Calculated properties

crystal, case, method, remark, result
a-SiO2 with an OH site density of 4.1 sites/nm², "dicarbonyl(cyclopentadienyl)(ethyl)ruthenium adsorbed on a full inhibitor layer of acetic acid (bound by AcOH + OH* → C2H3O2* + H2O; 3.4 per nm²), 1.45 nm² of surface per supercell", transition-state theory on HSE06-D3(BJ)//r2SCAN+rVV10, not checked against measurements; one patch of a glass that a learned potential made; the slab has a lower form; with estimated vibrations, Arrhenius activation energy for molecular desorption (250 °C) 0.64 eV; log10 of the rate constant for non-dissociative desorption in s⁻¹ at 150 °C 10.3; log10 of the rate constant for non-dissociative desorption in s⁻¹ at 250 °C 11.8; log10 of the rate constant for non-dissociative desorption in s⁻¹ at 350 °C 12.7
amorphous HfO2 with 6.7 OH per nm², "bis(ethylbenzene)molybdenum adsorbed, 1.19 nm² cell", transition-state theory on r2SCAN+rVV10, not checked against measurements; crowded by its periodic images; one patch of a glass that a learned potential made, Arrhenius activation energy for molecular desorption (250 °C) 1.28 eV; log10 of the pre-exponential factor for molecular desorption in s⁻¹ at 250 °C 17.8; log10 of the rate constant for non-dissociative desorption in s⁻¹ at 150 °C 2.6; log10 of the rate constant for non-dissociative desorption in s⁻¹ at 250 °C 5.5; log10 of the rate constant for non-dissociative desorption in s⁻¹ at 350 °C 7.5; log10 of the rate constant for non-dissociative desorption in s⁻¹ at 450 °C 8.9
clean Ru(10-10), "tetrakis(dimethylamido)hafnium adsorbed on a full inhibitor layer of aniline (bound by aniline → C6H6N* + ½ H2; 3.3 per nm²), less one molecule per cell,, 0.92 nm² of surface per supercell", transition-state theory on optB88-vdW//r2SCAN+rVV10, not checked against measurements; crowded by its periodic images; its electronic state is in doubt; r2SCAN+rVV10's magnetism here may be an artefact; with estimated vibrations, Arrhenius activation energy for molecular desorption (250 °C) 1.33 eV; log10 of the rate constant for non-dissociative desorption in s⁻¹ at 150 °C 3.3; log10 of the rate constant for non-dissociative desorption in s⁻¹ at 250 °C 6.3; log10 of the rate constant for non-dissociative desorption in s⁻¹ at 350 °C 8.4
pristine TiN(100), "MoO2Cl2 adsorbed on a full inhibitor layer of methanesulfonic acid (bound by MeSO3H → CH3SO3* + ½ H2; 5.6 per nm²), less one molecule per cell,, 1.78 nm² of surface per supercell", transition-state theory on rev-vdW-DF2//r2SCAN+rVV10, not checked against measurements; its electronic state is in doubt; with estimated vibrations, Arrhenius activation energy for molecular desorption (400 °C) 1.12 eV; log10 of the rate constant for non-dissociative desorption in s⁻¹ at 250 °C 8.3; log10 of the rate constant for non-dissociative desorption in s⁻¹ at 400 °C 10.7; log10 of the rate constant for non-dissociative desorption in s⁻¹ at 550 °C 12.2
amorphous Al2O3 with 7.2 OH per nm², "MoCl5 adsorbed on a full inhibitor layer of 1,2-ethanedithiol (bound by ethanedithiol + OH* → C2H5S2* + H2O; 2.7 per nm²), 1.11 nm² cell", transition-state theory on r2SCAN+rVV10, not checked against measurements; one patch of a glass that a learned potential made; the reference layer relaxed to a lower form; the slab has a lower form; with estimated vibrations, Arrhenius activation energy for molecular desorption (400 °C) 1.23 eV; log10 of the pre-exponential factor for molecular desorption in s⁻¹ at 400 °C 18.2; log10 of the rate constant for non-dissociative desorption in s⁻¹ at 250 °C 6.3; log10 of the rate constant for non-dissociative desorption in s⁻¹ at 400 °C 9.0; log10 of the rate constant for non-dissociative desorption in s⁻¹ at 550 °C 10.6
clean W(110), "(cyclopentadienyl)tris(dimethylamido)zirconium adsorbed on a full inhibitor layer of (dimethylamino)trimethylsilane (bound by SiMe3(NMe2) → SiC5H14N* + ½ H2; 2.0 per nm²), 1.48 nm² of surface per supercell", transition-state theory on optB88-vdW//r2SCAN+rVV10, not checked against measurements; with estimated vibrations, Arrhenius activation energy for molecular desorption (250 °C) 0.88 eV; log10 of the rate constant for non-dissociative desorption in s⁻¹ at 150 °C 8.5; log10 of the rate constant for non-dissociative desorption in s⁻¹ at 250 °C 10.5; log10 of the rate constant for non-dissociative desorption in s⁻¹ at 350 °C 11.9